DFT results

RPBE//rev-vdW-DF2 run on the reaction RuI* → Ru* + I* on Ru(0001) (remark: this method puts whole depositions too far uphill; a pose with a barely broken bond is lower) finished: ΔrE for separately adsorbed species = -0.47 eV
r2SCAN+rVV10//rev-vdW-DF2 run on reaction MoI* + H* → Mo* + HI* on Mo(111) (remark: this method puts whole depositions too far uphill) finished: ΔrE for separately adsorbed species = 2.57 eV
optB88-vdW//r2SCAN+rVV10 run on methylated amorphous SiO2 (a model of SiOCH), with 2.8 Si-CH3 and 1.4 OH per nm², reaction O-H* + SiH3(NSi2H6) → O-SiH3* + disilazane, 1.45 nm² cell (remark: not checked against measurements; one patch of a glass that a learned potential made; the slab may have a lower form) finished: E(adsorbed products) − E(separated reactants) = -1.15 eV, reaction energy between isolated reactants and isolated products = -0.63 eV, desorption energy of the gaseous by-product = 0.52 eV